First-principles data

transition-state theory on optB88-vdW//r2SCAN+rVV10 predicts that methoxo(methyl)bis(methylcyclopentadienyl)hafnium adsorbed on a full inhibitor layer of (dimethylamino)trimethylsilane (bound by SiMe3(NMe2) + H* → SiC3H9* + C2H7N; 2.5 per nm²), less one molecule per cell, on OH-terminated amorphous HfO₂ (6.7 OH nm⁻²) (simulation cell cross-section 1.19 nm²) (remark: not checked against measurements; one patch of a glass that a learned potential made; with estimated vibrations) has an Arrhenius activation energy for molecular desorption (250 °C) of 1.30 eV, a log10[k_des,mol (s⁻¹)] at 150 °C of 3.2, a log10[k_des,mol (s⁻¹)] at 250 °C of 6.2 and a log10[k_des,mol (s⁻¹)] at 350 °C of 8.2. DD-PBE0 on HSE06 geometries gives interstitial Ti in β-Si3N4 (space group P63/m) (charge +2, spin 1, about S6 symmetry, nucleus: N with 3 Si at 1.73 to 1.75 Å, 3.25 Å from the atom with the most spin, mean of 6 alike) a ¹⁴N Fermi contact hyperfine constant of 0.66 MHz, a dipolar hyperfine coupling T of ¹⁴N (A∥ = A_iso + 2T) of 0.32 MHz, a CQ(¹⁴N) of -2.21 MHz and a site spin magnetisation (Voronoi-cell integration) of 0.010 electrons. ωB97M-V/SMD//B3LYP-D4 with no outer waters predicts that the aqueous conversion of [Ce(NH3)(OH)(H2O)6]²⁺ (distorted square antiprismatic, doublet) to [Ce(NH3)(OH)(H2O)4]²⁺ (octahedral, doublet) (balanced with H2O(l)) (remark: not checked against measurements) has a standard Gibbs energy change at 25 °C of 5.3 kJ mol⁻¹. PBE0-D3(BJ) predicts that the gas-phase reaction GaMe2(NC4H8) → GaMe2 + NC4H8 (NC4H8: pyrrolidino) (remark: not checked against measurements) has a bond dissociation enthalpy, ΔH_298 of 311.7 kJ mol⁻¹ and a reaction entropy at 298 K and 1 bar of 175 J/(mol K). PBEsol ΔSCF on r2SCAN+rVV10 geometries gives a surface Co atom (bonded to 9 Co, and to Cl of the adsorbate; 0.1 Å above the adsorbate-free surface's top heavy atom; one of 7 alike) beside the adsorbed product of the step MoCl4* → MoCl3* + Cl* (earlier: MoCl5 dissociates at its bond to Cl) on adsorbate-free Co(0001) (1.19 nm⁻² coverage) (remark: its lab check passed, but had no case like this; its calibration, in a metal, may not carry over; the product may have lower forms; about the mean of a spin-split line) a Co 2p3/2 core-electron binding energy (CEBE) from EF on a scale anchored to one measured line of 778.14 eV. RPBE predicts that the •Si≡C3 defect near the SiO₂/4H-SiC(11-20) interface (0.8 Å into the 4H-SiC from interface 1, total charge 0, reaction: Si• + H2 → Si-H + H) (remark: one path at one site in one model; the end is hardly a minimum; the same calculation in HSE06 missed its lab check) has a reverse energy barrier of 0.00 eV and an energy of the final state relative to the initial state of 0.77 eV. ωB97M-V//PBE0-D3(BJ) predicts that the gas-phase reaction Cr(dmamp)3 → Cr(dmamp)2 + dmamp (dmamp: 1-dimethylamino-2-methyl-2-propoxo) (remark: not checked against measurements) has a bond dissociation enthalpy, ΔH_298 of 297.0 kJ mol⁻¹, a free energy change ΔG for the reaction at 298 K, 1 bar of 219 kJ mol⁻¹, a free energy change ΔG for the reaction at 500 K, 1 bar of 167 kJ mol⁻¹ and a free energy change ΔG for the reaction at 700 K, 1 bar of 116 kJ mol⁻¹. CCSD(T)//ωB97X-D3(BJ) predicts that the gas-phase ion-pair formation e⁻ + Zn(SiH3) → Zn⁺ + SiH3⁻ + e⁻ (remark: not checked against measurements) has a minimum energy thermochemically required for the reaction at 0 K of 8.57 eV.